Calculated properties

With PET-OMat-S (machine-learned potential), we obtain for Cs2Co3N2S (space group P6/mmm) an enthalpy of formation of 0.35 eV per atom.

Calculations on Fe3Pt2Pd3 (space group P-4m2) with PET-OMat-S (machine-learned potential) yield an enthalpy of formation of -0.13 eV per atom.

Calculations on RuPt2NiSi4 (space group Pm) with DFT (r2SCAN) (remark: doubtful: it includes the strain energy of another functional's geometry) yield an enthalpy of formation of -0.63 eV per atom.

With DFT-PBEsol, we obtain for ordered Hg0.25Zn0.75Se (space group P3m1) an enthalpy of formation of -0.53 eV per atom.

With MACE-MPA-0 (machine-learned potential), we obtain for In2GaN3 (space group Cm) an enthalpy of formation of -0.11 eV per atom.

With PBEsol+D3(BJ), we obtain for Al4TeSe2S (space group P3m1) (remark: doubtful: it includes the strain energy of another functional's geometry) an enthalpy of formation of -0.54 eV per atom.

Calculations on BiAlPAs (space group P3m1) with DFT-PBE yield an enthalpy of formation of -0.07 eV per atom.

With r2SCAN+rVV10, we obtain for TaBiS5 (space group Pm) (remark: doubtful: it includes the strain energy of another functional's geometry) an enthalpy of formation of -0.40 eV per atom.

Calculations on TiTaAlC (space group P-3m1) with DFT-PBE (remark: doubtful: it includes the strain energy of another functional's geometry) yield an enthalpy of formation of -0.68 eV per atom.

With PBE+U, we obtain for La2Mn2SnO9 (space group C2/m) an enthalpy of formation of -2.58 eV per atom.

Calculations on IrNi3GeSi3 (space group Pm) with optB88-vdW yield an enthalpy of formation of -0.40 eV per atom.

Calculations on SiSn (space group P2/c) with PET-OMAD-S (machine-learned potential) yield an enthalpy of formation of 0.21 eV per atom.

With PET-OMAD-S (machine-learned potential), we obtain for HfTaC2 (space group Cm) an enthalpy of formation of -0.90 eV per atom.

With DFT (r2SCAN), we obtain for CdZnSi2O6 (space group R3) (remark: doubtful: it includes the strain energy of another functional's geometry) an enthalpy of formation of -2.30 eV per atom.

With DFT-PBE, we obtain for Sc3Fe4Ge4 (space group Immm) an enthalpy of formation of -0.51 eV per atom.

Calculations on Sc5YN6 (space group C2/m) with DFT-PBEsol yield an enthalpy of formation of -2.03 eV per atom.

Calculations on CaMgAgN (space group F-43m) with DFT-PBEsol yield an enthalpy of formation of 0.19 eV per atom.

Calculations on Hf3Si3As8 (space group Imm2) with PET-MAD-S 1.6 (machine-learned potential) yield an enthalpy of formation of -0.26 eV per atom.

With PET-MAD-S 1.6+D3(BJ) (machine-learned potential), we obtain for WMoS2Se2 (space group P-6m2) an enthalpy of formation of -0.87 eV per atom.

Calculations on Pb3ZrSn2O9 (space group Pmm2) with SevenNet-l3i5 (machine-learned potential) yield an enthalpy of formation of -1.72 eV per atom.

Calculations on Dy2Sm2Mn13C4 (space group Cmmm) with DFT-PBE yield an enthalpy of formation of 0.07 eV per atom.

With MACE-MPA-0 (machine-learned potential), we obtain for PbCdSe2 (space group P-6m2) (remark: doubtful: it includes the strain energy of another functional's geometry) an enthalpy of formation of -0.38 eV per atom.

With DFT-PBEsol, we obtain for Pb2HfTiO6 (space group I4mm) an enthalpy of formation of -2.50 eV per atom.

Calculations on ordered CdS0.1Se0.9 (space group Cm) with SevenNet-0 (machine-learned potential) yield an enthalpy of formation of -0.63 eV per atom.